First-principles data

Compound	Symmetry	Case	Method	Remark	Result
a-Si3N4 with 4.3 NH2/nm² and 4.3 NH/nm²	-	reaction [C4H10N]H* + HfCp(NMe2)3 → [C4H10N]Hf(C5H5)(NMe2)2* + HNMe2 (HfCp(NMe2)3 = (cyclopentadienyl)tris(dimethylamido)hafnium) at a full inhibitor layer of butylamine (bound by BuNH2 → C4H11N*; 1.7 per nm²), lateral cell area 1.16 nm², under 10 Pa of gas	transition-state theory on r2SCAN+rVV10	not checked against measurements; a product has no bond to the surface, and might desorb; an unconfirmed saddle; its edge-sharing tetrahedra may be unusually reactive; one patch of a glass that a learned potential made; other bonds change too; the slab has a lower form; with estimated vibrations	log10 of the net rate per site in s⁻¹, ignoring competing reactions (150 °C) -2.6; log10 of the net rate per site in s⁻¹, ignoring competing reactions (250 °C) -2.8; log10 of the net rate per site in s⁻¹, ignoring competing reactions (350 °C) -2.9
gas-phase dissociative ionization e⁻ + AlMe(NH2) → AlMe⁺ + NH2 + 2 e⁻	-	-	PBE0-D3(BJ)//ωB97X-D3(BJ)	not checked against measurements	thermochemical threshold energy at 0 K 10.67 eV
post-reactive complex for HfF4 + Al(CH3)2Cl → HfClF3 + Al(CH3)2F (ligand exchange, gas phase)	-	calculated as a singlet	PW6B95-D3(BJ)//ωB97X-D3(BJ)	not checked against measurements	enthalpy at 298 K relative to the separated reactants -147.8 kJ/mol
free pair of neutral iron and lead atoms	-	state: lowest found, ratio: interaction energy / unscreened nuclear repulsion energy	scalar-relativistic r2SCAN	not checked against measurements; lacks spin-orbit coupling, which matters here	screening function (1.6 Å apart) 0.000703; screening function (1.8 Å apart) 0.000267; screening function (2 Å apart) 2.3e-05; screening function (2.2 Å apart) -9.88e-05; screening function (2.4 Å apart) -0.000155
dissociative ionization of gaseous IrO2H2 into Ir(O)H2 + O⁺ + 2 e⁻ by electron impact	-	-	ωB97M-V//ωB97X-D3(BJ)	not checked against measurements	thermochemical threshold energy at 0 K 18.34 eV
hydroxylated (-111) surface of monoclinic ZrO2, with 4.5 bridging OH groups per nm²	-	reaction O-[C4H12NSi]* + MoO2Cl2 → O-MoOCl2(O[C4H12NSi])* at a full inhibitor layer of bis(dimethylamino)dimethylsilane (bound by SiMe2(NMe2)2 + H* → SiC4H12N* + C2H7N; 2.3 per nm²), less one molecule per cell,, lateral cell area 1.33 nm², under 10 Pa of gas	transition-state theory on HSE06-D3(BJ)//r2SCAN+rVV10	not checked against measurements; with estimated vibrations	log10 of the rate constant of the reaction from the adsorbed state in s⁻¹ (400 °C) -14.0
gaseous MoI3	-	name: molybdenum triiodide	ωB97M-V//ωB97X-D3(BJ)	-	change in the cation's energy on relaxing from the neutral's geometry -0.07 eV; change in the anion's energy on relaxing from the neutral's geometry -0.61 eV
CH2C(O)CHC(CH)O(ads) → CH2C(O)CHC(C)O(ads) + H(ads) on the Ru(10-11) surface	-	-	harmonic transition-state theory on optB88-vdW//rev-vdW-DF2	the same calculation in rev-vdW-DF2 missed its lab check on barriers	log10 of the forward rate constant in s⁻¹ (200 °C) 9.1; log10 of the forward rate constant in s⁻¹ (300 °C) 9.9; log10 of the forward rate constant in s⁻¹ (400 °C) 10.5; log10 of the backward rate constant in s⁻¹ (300 °C, per site at unit coverages) 6.3
monoclinic hafnium(IV) oxide	P21/c, #14	N_i defect, M_tot = 0 μ_B at q = +1, M_tot = 1 μ_B at q = 0, metastable state at q = +1	HSE06 + one-dimensional multiphonon theory	a lower electronic state was found; one vibration describes it poorly; from an extrapolated curve; other routes probably dominate; such values missed their lab check badly, and real capture can be far faster	direct multiphonon capture cross-section at 300 K (electron capture at charge +1) 1.3e-18 cm²; direct multiphonon capture cross-section at 150 K (electron capture at charge +1) 2.4e-20 cm²; direct multiphonon capture cross-section at 450 K (electron capture at charge +1) 8.5e-18 cm²; direct multiphonon capture coefficient at 300 K (electron capture at charge +1) 1.2e-11 cm³/s; activation energy of the capture cross-section near 300 K (electron capture at charge +1) 0.14 eV
gas-phase reaction AlCl2(hfac) → AlCl2 + hfac	-	hfac: hexafluoroacetylacetonato	a collision-limit estimate on CCSD(T)//PBE0-D3(BJ)	not checked against measurements	log10 of an upper bound on the high-pressure rate constant in s⁻¹ (200 °C) -42.0; log10 of an upper bound on the high-pressure rate constant in s⁻¹ (300 °C) -30.9; log10 of an upper bound on the high-pressure rate constant in s⁻¹ (400 °C) -23.2
amorphous phase of In-Ga-Zn-O with 2:1:1 cation stoichiometry	-	O atom (bonded to 3 In; 2.86 Å from the defect) at interstitial H (charge +1; as a hydroxyl; nearest metals Ga at 2.4 Å, In at 2.7 Å, In at 2.8 Å, Ga at 2.9 Å and Zn at 3.0 Å)	r2SCAN	not checked against measurements; a learned potential made the glass; without the cell's charged background, about 0.2 eV higher per unit of positive charge; with the core hole its sign may differ	initial-state O 1s binding-energy shift (relative to its element's mean in the defect-free film) -0.52 eV; initial-state O 1s binding-energy shift (relative to the same atom without the defect) 0.32 eV
clean W(110)	-	reaction [S]* + Ta(NtBu)(NMe2)3 → NMe2* + [S]Ta(NtBu)(NMe2)2* (Ta(NtBu)(NMe2)3 = (tert-butylimido)tris(dimethylamido)tantalum) at a full inhibitor layer of butanethiol (bound by BuSH → C4H9* + S* + ½ H2; 2.7 per nm²), lateral cell area 1.48 nm², under 10 Pa of gas	transition-state theory on rev-vdW-DF2//r2SCAN+rVV10	not checked against measurements; from a constrained structure, not a true saddle; with estimated vibrations	log10 of the rate constant of the reaction from the adsorbed state in s⁻¹ (250 °C) -10.9
the gas-phase dissociation HfEtCl2⁺ (rearranged) → HfCl2 + C2H5⁺	-	-	ωB97M-V//ωB97X-D3(BJ)	not checked against measurements	dissociation energy at 0 K 4.08 eV
aqueous SiHF2-GeH3 + HF reaction (Si–Ge cleavage, SiGe cluster model)	-	3 added explicit waters, c(etchant) = 1 mol/L, along the associative path	PBE0-D3(BJ)/SMD//B3LYP-D4	this method missed its lab check; ωB97M-V's barriers for Ge and SiGe are far above those from measured etch rates	Gibbs energy barrier at 25 °C (largest rise from the reactants or any minimum reached first) 67.0 kJ/mol; log10 of the Eyring rate per bond in s⁻¹ (25 °C, 1 mol/L of etchant) 1.1
clean (001)-oriented C54 TiSi2 surface	-	N atom (in C4H10N; bonded to 2 C, and to Si and Ti of the surface) of reacted Ta(NtBu)(NEt2)3 (split into C12H29N3Ta (on Si and Ti) and C4H10N (on Si and Ti)), surface coverage 0.64 nm⁻²	RPBE ΔSCF on r2SCAN+rVV10 geometries	its lab check passed, but had no case like this; the thin slab distorts; the surface is metastable, as it has a lower form; other products may be lower	core-level N 1s binding energy (from the Fermi level, calibrated to one measured line) 398.61 eV
Si–N bond cleavage by aqueous H2F3⁻ in the silicon nitride cluster model SiF3-NHSiH3	-	3 added explicit waters, c(etchant) = 1 mol/L, along the associative path	r2SCAN-D4/SMD//B3LYP-D4	this method missed its lab check	Gibbs energy of the reactant complex relative to the separated reactants (25 °C) 16.7 kJ/mol; Gibbs energy of the first transition state relative to the separated reactants (Si-F forms and H transfer, 25 °C) 22.4 kJ/mol; Gibbs energy of the first intermediate relative to the separated reactants (adduct, 25 °C) -27.8 kJ/mol; Gibbs energy of the second transition state relative to the separated reactants (H transfer, 25 °C) -15.0 kJ/mol; Gibbs energy of the second intermediate relative to the separated reactants (adduct, 25 °C) -28.2 kJ/mol; Gibbs energy of the third transition state relative to the separated reactants (Si-O forms, 25 °C) -15.1 kJ/mol
a-InGaZnO4 at a low density of 5.53 g/cm³	-	Zn atom (bonded to 4 O; 3.29 Å from the defect) at an O vacancy holding two H (charge +2; as one H on metal and a hydroxyl; the missing O was bonded to 1 In, 1 Ga and 1 Zn; nearest metals Zn at 1.9 Å, In at 2.1 Å, Ga at 2.7 Å, Zn at 3.4 Å and Zn at 3.4 Å)	LAK on r2SCAN geometries	such values missed their lab check; a learned potential made the glass	quadrupole coupling C_Q of ⁶⁷Zn 29.1 MHz
gaseous Si(OCH3)2(CH2CH2CH3)(OB(OSiH3)2)	-	-	ωB97X-D3(BJ)	-	dipole moment 0.96 D
superlattice of alternating (110) layers of perovskite SrTiO3 and BaTiO3	-	2 and 2 cation planes in turn, stress-free, space group Pc, pseudocubic axes a ≤ b	PBEsol	not checked against measurements; omits the quantum motion that keeps real SrTiO3 non-polar	mean polar displacement of Ti along a 0.084 Å; mean polar displacement of Ti along b 0.084 Å; mean polar displacement of Ti along c 0.065 Å
Al vacancy in the (111) surface of fcc Al	-	surface reconstruction not considered	PBEsol	the same calculation in r2SCAN missed its lab check on pure metals' adatoms	migration barrier 0.51 eV; activation energy of diffusion, formation plus migration 1.15 eV
aluminium nitride (AlN)	P63mc, #186	wurtzite-type, uniaxial tensile stress ∥ [2-1-10] added to a fixed isotropic tension of 2 GPa, cell otherwise relaxed, stress and strain taken from the prestressed state	RPBE	not checked against measurements	ideal tensile strength (first peak of the true stress) 35.2 GPa; engineering tensile strain at the peak stress 20 %
bond-breaking step that turns adsorbed CH3CH(CH2)CH3 into adsorbed CH3C(CH2)CH3 plus hydrogen adatom on Al/Rh-terminated RhAl(110)	-	-	RPBE//rev-vdW-DF2	not checked against measurements	reaction energy (each species adsorbed separately) -0.17 eV
H-passivated GaN(0001), except at the reaction site	-	reaction H2(g) + CH3* → H* + CH4(g) (exchange with a surface group; the molecule's H atom bonds to the surface group's C atom, and the rest of the molecule stays on the surface) at a surface Ga atom, θ(H) = 3/4, H adsorbed on a neighbouring Ga atom, in-plane cell area 1.05 nm²	r2SCAN+rVV10	-	Bader charge of the reacting Ga atom at the transition state 1.61 e; Bader charge of the reacting C atom at the transition state -0.48 e
gas-phase dissociative electron attachment e⁻ + SiCl3(NHtBu) → SiCl2(NHtBu) + Cl⁻	-	-	ωB97M-V//ωB97X-D3(BJ)	not checked against measurements	thermochemical threshold energy at 0 K 1.26 eV